Formula, Space group, Functional, Result
Ba₆Br₃HSi₂, No. 12, HSE06, computed minimum direct band gap 0.61 eV; computed SOC-corrected band gap 0.45 eV; computed direct band gap with SOC 0.61 eV
CaFeO₇P₂, No. 2, HSE06, computed minimum direct band gap 4.20 eV
BaBr₈Ga₂Pa, No. 10, HSE06, computed minimum direct band gap 3.23 eV
AgCuO₄P, No. 14, HSE06, computed minimum direct band gap 3.01 eV
PaRb₃Te₈U₃, No. 166, HSE06, computed minimum direct band gap 1.07 eV
Ba₆OS₂Se₃, No. 12, HSE06, computed minimum direct band gap 2.88 eV; computed SOC-corrected band gap 2.67 eV
CsTl2HCl4, Fmm2, r2SCAN+rVV10, computed minimum direct band gap 2.43 eV; computed SOC-corrected band gap 1.99 eV
Ce₂O₉SiTi₂, No. 12, HSE06, computed minimum direct band gap 2.06 eV
spinel tricobalt tetraselenide, No. 227, HSE06, computed minimum direct band gap 1.81 eV
CaAl2TeO6, C2/c, HSE06, computed minimum direct band gap 4.54 eV; computed SOC-corrected band gap 4.48 eV; computed direct band gap with SOC 4.51 eV
Br₆MgTlU, No. 163, r2SCAN+U, computed minimum direct band gap 2.39 eV; computed SOC-corrected band gap 1.96 eV
C10H14N2O5, P1, HSE06, computed minimum direct band gap 4.44 eV; computed SOC-corrected band gap 4.44 eV